Simulation summary

gaseous Fe(C4H6)(CO), name: (butadiene)(carbonyl)iron
functional: ωB97M-V//ωB97X-D3(BJ)
remark: not checked against measurements; spin-contaminated
IP_vert: 7.00 eV
ionization energy (adiabatic): 6.39 eV
electron affinity (vertical): 0.29 eV
VDE of the anion: 1.52 eV